With HSE06, we obtain for S(Pb)[0] (site 4 of 4) in SnPb₇S₈ (space group P4/mmm) (32-atom cell, from the pure elements) (remark: doubtful: it includes the strain energy of another functional's geometry) an energy of formation of 4.70 eV.
With PBEsol, we obtain for the Mo₄Zr(100) surface (space group I4/m) (7.2 Å film) an electron work function of 4.40 eV.
Calculations on a neutral Te-on-Sn antisite (next to 5 Se and 1 Te) in Sn3Ge3Se5Te (space group P1) (36-atom cell, from the pure elements) with MS0 (remark: doubtful: it includes the strain energy of another functional's geometry) yield an energy of formation of 1.41 eV.
Calculations on ordered Si₀.₅Ge₀.₁₂₅Sn₀.₃₇₅ (space group Pmm2) with r2SCAN+rVV10 yield a density of states within about 0.4 eV of the Fermi energy of 0.054 states/eV per atom.